formula, case, functional, remark, "common logarithm of the net per-site reaction rate in s⁻¹ at 150 °C, competition from other reactions ignored", "common logarithm of the net per-site reaction rate in s⁻¹ at 250 °C, competition from other reactions ignored", "common logarithm of the net per-site reaction rate in s⁻¹ at 350 °C, competition from other reactions ignored", "common logarithm of the net per-site reaction rate in s⁻¹ at 450 °C, competition from other reactions ignored"
amorphous HfO2 with 6.7 OH per nm² on which Mo(cht)(CO)3 has adsorbed as Mo(cht)(CO)2* with release of CO, "reaction Mo(cht)(CO)2* + H2 → Mo(cht)(CO)(H2)* + CO (with further changes of bonds), 1.19 nm² cell, gas at 10 Pa", transition-state theory on ωB97M-V//r2SCAN+rVV10, not checked against measurements; a higher saddle may lie on the way; a lower path may exist; one patch of a glass that a learned potential made; other bonds change too; the precursor's own reaction is doubtful; the reference surface relaxed to a lower form; the surface rearranged as it relaxed; with estimated vibrations, -23.9, -18.8, -15.2, -12.7